First-principles data

PBE predicts that Ag_Cd (site 2 of 2) in CdHgZnS3 (space group P3m1) (25% Ag-doped) has a calculated electronic gap between occupied and empty levels of 0.000 eV.
PBE gives neutral V_Ge (site 2 of 3) in ordered Ge0.25Si0.75 (space group R3) (simulation box of 24 atoms) a calculated electronic gap between occupied and empty levels of 0.000 eV.
rev-vdW-DF2 gives neutral V_Sb in SbBN2 (space group P-3m1) (simulation box of 32 atoms) (remark: doubtful: the moment doesn't fit the electron count, so bands are partly filled on this k-mesh) a calculated electronic gap between occupied and empty levels of 0.000 eV.
HSE06 predicts that SnCSi6 (space group P-42m) (remark: doubtful: the step to a band edge, which was taken from another method's bands, may not hold here) has a calculated electronic gap between occupied and empty levels of 0.000 eV.